We ran DFT-r2SCAN on Be$_{2}$EuF$_{8}$K$_{2}$ (#166) and found that its enthalpy of formation is -3.6 eV atom⁻¹.
We ran r²SCAN+U on O$_{4}$TiV (#13) and found that its enthalpy of formation is -2.9 eV atom⁻¹.
When TiW (#11) is calculated with DFT-r2SCAN, the enthalpy of formation is 0.0 eV atom⁻¹.
We ran DFT-r2SCAN on Ir2Al9 (P21/c) and found that its enthalpy of formation is -0.5 eV atom⁻¹.
When Mg$_{2}$O$_{18}$Ru$_{7}$ (#2) is calculated with DFT-r2SCAN, the enthalpy of formation is -1.3 eV atom⁻¹.
When Fe$_{2}$IrSi (#216) is calculated with DFT-r2SCAN, the enthalpy of formation is -0.4 eV atom⁻¹.
We ran r²SCAN+rVV10 on C$_{18}$H$_{5}$F$_{5}$ (#2) and found that its enthalpy of formation is -0.1 eV atom⁻¹.
We ran r²SCAN+rVV10 on CeYGeCl$_2$ (P3m1) and found that its enthalpy of formation is -1.9 eV atom⁻¹.
When In$_{5}$Sn (#12) is calculated with DFT-r2SCAN, the enthalpy of formation is 0.0 eV atom⁻¹.
When Cl$_{8}$CuLi$_{6}$ (#139) is calculated with r²SCAN+U, the enthalpy of formation is -1.8 eV atom⁻¹.
When Ba$_{4}$Bi$_{3}$NiO$_{12}$ (#229) is calculated with r²SCAN+U, the enthalpy of formation is -2.0 eV atom⁻¹.
We ran DFT-r2SCAN on Ag$_{2}$PdPt (#194) and found that its enthalpy of formation is -0.1 eV atom⁻¹.
When MgRuAl (I4mm) is calculated with DFT-r2SCAN, the enthalpy of formation is -0.4 eV atom⁻¹.
We ran DFT-r2SCAN on Ca$_{3}$P$_{5}$Rh$_{6}$ (#59) and found that its enthalpy of formation is -1.0 eV atom⁻¹.
We ran DFT-r2SCAN on Au$_{3}$Sc (#59) and found that its enthalpy of formation is -0.7 eV atom⁻¹.
When Pd5Si (Cmcm) is calculated with DFT-r2SCAN, the enthalpy of formation is -0.3 eV atom⁻¹.